First-principles data

Task: estimate the r2SCAN result for Ba3RhAs3 in F-43m.
Answer: enthalpy of formation -1.0 eV/atom

Q: What does r2SCAN give for Y8MnFe4Sc2GaO24 in I4_1?
A: The enthalpy of formation is -3.1 eV/atom.

Task: estimate the r2SCAN+rVV10 result for NbS3-I.
Answer: enthalpy of formation -1.0 eV/atom

Task: estimate the r2SCAN result for Sc4MoN4 in I4/mmm.
Answer: enthalpy of formation -1.4 eV/atom

Q: What does r2SCAN give for LaGaAl in P3m1?
A: The enthalpy of formation is -0.7 eV/atom.

Q: What does r2SCAN give for B19 WIr?
A: The enthalpy of formation is -0.3 eV/atom.

Task: estimate the r2SCAN+rVV10 result for Rb3PbO in R-3m.
Answer: enthalpy of formation -0.7 eV/atom

Q: What does r2SCAN give for CsKCoH3 in Cmcm?
A: The enthalpy of formation is 0.0 eV/atom.

Q: What does r2SCAN give for Na3Zn2P3 in P-1 (no spin)?
A: The enthalpy of formation is -0.5 eV/atom.

Task: estimate the r2SCAN result for MgW3N6 in R3m.
Answer: enthalpy of formation -0.7 eV/atom

Task: estimate the r2SCAN+rVV10 result for GeTa2Te6 in C2/m.
Answer: enthalpy of formation -0.3 eV/atom

Task: estimate the r2SCAN+rVV10 result for IrMoO5 in P2_1/c.
Answer: enthalpy of formation -1.5 eV/atom

Task: estimate the r2SCAN result for RuNb2O6 in R3.
Answer: enthalpy of formation -2.3 eV/atom

Task: estimate the r2SCAN+rVV10 result for As in P-3m1.
Answer: enthalpy of formation 0.0 eV/atom
As measured, As (yellow) has a formation enthalpy of 14.6 kJ/mol (relative to grey arsenic).

Task: estimate the r2SCAN result for PdAl2O4 in C2/m.
Answer: enthalpy of formation -2.5 eV/atom

Task: estimate the r2SCAN+rVV10 result for MgPNS2 in I4_1/a.
Answer: enthalpy of formation -0.9 eV/atom

Q: What does r2SCAN give for ZrN in Immm (spin-restricted)?
A: The enthalpy of formation is -1.5 eV/atom.
Measurements on ZrN (fcc metal lattice, Fm-3m) find a formation enthalpy of -365.3 kJ/mol (298 K).

Task: estimate the HSE06 result for LaNdAcMnPO3Te in R-3m.
Answer: enthalpy of formation -2.6 eV/atom

Q: What does r2SCAN+D4 give for hexagonal Ge2Sb2Te5 in P-3m1?
A: The enthalpy of formation is -0.1 eV/atom.
Measurements on it find a formation enthalpy of -96.16 kJ/mol (layered tetradymite-like, 298 K, silver-saturated, extrapolated from 455-505 K, EMF of galvanic cells).

Task: estimate the r2SCAN+U result for Li3Fe2O5 in Cm.
Answer: enthalpy of formation -1.9 eV/atom

Q: What does r2SCAN give for AuRuO2 in Pmn2_1?
A: The enthalpy of formation is -0.8 eV/atom.

Task: estimate the r2SCAN+rVV10 result for KMgSb in P4/nmm.
Answer: enthalpy of formation -0.7 eV/atom

Q: What does r2SCAN give for CrAuAl2 in Pmmn?
A: The enthalpy of formation is -0.3 eV/atom.

Task: estimate the r2SCAN result for Co2Ni3In in Cm.
Answer: enthalpy of formation 0.0 eV/atom

Q: What does r2SCAN give for MgHfAl in P-31m?
A: The enthalpy of formation is -0.3 eV/atom.

Q: What does r2SCAN give for Hf2CdB3 in R-3m?
A: The enthalpy of formation is -0.8 eV/atom.

Task: estimate the r2SCAN result for MnFeHfN3 in Pnma (spin-restricted).
Answer: enthalpy of formation -0.6 eV/atom

Task: estimate the r2SCAN+rVV10 result for BiGeS4 in P2_1/c.
Answer: enthalpy of formation -0.2 eV/atom

Task: estimate the r2SCAN result for V4Co2AlB12 in Immm.
Answer: enthalpy of formation -0.6 eV/atom

Q: What does r2SCAN+rVV10 give for SnWO5 in P-1?
A: The enthalpy of formation is -2.1 eV/atom.

Q: What does r2SCAN give for MnFeSn in Pnma?
A: The enthalpy of formation is 0.1 eV/atom.

Task: estimate the r2SCAN+rVV10 result for ScSb3Te6 in P2_1/m.
Answer: enthalpy of formation -0.5 eV/atom